compound, symmetry, system, method, calculated electronic band gap [eV]
Ta2Mo3S5Se5, Cm, "sheet, 1 layer", HSE06+D3(BJ), 0.0
SrMgGa4, #191, -, mBEEF, 0.0
NbNiAs (100) surface, #62, 12.5 Å thick film, HSE06 hybrid DFT, 0.0
Pb4CdS5 (010) surface, #71, 11.7 Å thick film, HSE06 hybrid DFT, 1.7